DFT results

- Ti3Sn (space group Pm-3n, cubic), (111) facet: r²SCAN work function 3.78 eV
- Tb2Rh6Si (space group Fm-3m, cubic), (110) facet: r²SCAN work function 4.03 eV
- NaCl-type scandium bismuthide, (100) facet: r²SCAN work function 4.12 eV
- MgHf2N3 (space group Pnma, orthorhombic), (203) facet: r²SCAN work function 2.06 eV
- Sb10S3 (space group R-3m, rhombohedral), (0001) facet: r2SCAN+D4 work function 4.25 eV
- Ti2CAs (space group P6_3/mmc, hexagonal), (10-12) facet: r²SCAN work function 3.37 eV
- ZrMnSi (space group Pnma, orthorhombic), (013) facet: r2SCAN+rVV10 work function 4.05 eV
- Pd3Ge2 (space group Cmcm), (100) surface: r2SCAN+rVV10 work function 4.75 eV
- Y6BeSe5 (space group C2/m, monoclinic), (131) facet: r²SCAN work function 2.86 eV
- NiIr2 (space group Immm), (011) surface, no spin: r²SCAN work function 5.02 eV
- Mo3Al2C (space group P4132), (310) surface: r²SCAN work function 4.36 eV
- Zr6CuO (space group P-1), (1-12) surface: r²SCAN work function 3.59 eV
- MoOs3 (space group P63/mmc), (10-13) surface: r²SCAN work function 4.66 eV
- Sc2S (space group P4/nmm), (001) surface: r²SCAN work function 3.57 eV
- BaPd (space group Cmcm, orthorhombic), (010) facet: r²SCAN work function 2.05 eV
- Tm2MgGe2 (space group P4/mbm), (310) surface: r²SCAN work function 3.72 eV
- Ti3Ta2C4 (space group C2/m, monoclinic), (001) facet: r²SCAN work function 3.28 eV
- Y4PdCd (space group F-43m, cubic), (110) facet: r²SCAN work function 3.35 eV
- Fe2MoAl (space group Fm-3m, cubic), (110) facet: r²SCAN work function 4.72 eV
- LiZr2S4 (space group Fd-3m), (310) surface: r2SCAN+rVV10 work function 4.42 eV
- SrNi2P4 (space group Fddd, orthorhombic), (101) facet, no spin: r²SCAN work function 4.12 eV
- TbNi2Si2 (space group I4/mmm, tetragonal), (103) facet, no spin: r²SCAN work function 4.14 eV
- MnPd4 (space group Cmmm, orthorhombic), (151) facet: r²SCAN work function 4.84 eV
- BaAg3Al5 (space group Cmcm, orthorhombic), (001) facet: r²SCAN work function 2.80 eV
- Hf2Mn (space group Fd-3m, cubic), (100) facet: r²SCAN work function 3.74 eV
- SrGaSn (space group P6_3/mmc, hexagonal), (10-14) facet: r²SCAN work function 3.69 eV
- Sc2InS (space group R-3m, rhombohedral), (10-14) facet: r²SCAN work function 3.41 eV
- Na3Ag4Sb4 (space group Immm, orthorhombic), (101) facet: r2SCAN+rVV10 work function 3.45 eV
- Mn3Ir (space group P63/mmc), (10-10) surface: r²SCAN work function 4.35 eV
- Ti4C3O (space group R-3m, rhombohedral), (0001) facet: r²SCAN work function 4.45 eV
- Pr2Pd4P3 (space group I-4m2, tetragonal), (114) facet: r²SCAN work function 3.92 eV
- Sc4CoPt (space group I422, tetragonal), (310) facet: r²SCAN work function 3.32 eV